| Crystal | Case | Method | Result |
|---|---|---|---|
| noncentrosymmetric orthorhombic Pca2₁ polymorph of HfO2 | (001)-oriented film, +2% biaxial strain | r²SCAN+rVV10 | average effective coordination number of Hf 6.7; mean bond length around Hf 2.144 Å; average effective coordination number of O 3.4; mean bond length around O 2.144 Å |
| monoclinic (P21/c) Hf0.5Zr0.5O2 | clamped to the polar phase's (011) plane at -1% biaxial strain, in its own lowest orientation, one quasi-random Hf16Zr16O64 cell | r²SCAN+rVV10 | average effective coordination number of Hf 6.4; mean bond length around Hf 2.132 Å; average effective coordination number of Zr 6.4; mean bond length around Zr 2.145 Å; average effective coordination number of O 3.3; mean bond length around O 2.141 Å |